DFT results

hybrid DFT (HSE06) run on zinc-blende GaAs (space group F-43m), interstitial Fe, charge +1, spin 3/2, about C3v symmetry, nucleus: As with 4 Ga at 2.47 to 2.53 Å and 1 Fe at 2.78 Å, 2.78 Å from the atom with the most spin, mean of 3 alike (remark: the isotropic part lacks core polarization; in a test radical the isotropic part was over 25% off the all-electron value) finished: isotropic part of the ⁷⁵As hyperfine interaction = 29.1 MHz, axial hyperfine interaction parameter b for ⁷⁵As (where A∥ = a + 2b) = 1.74 MHz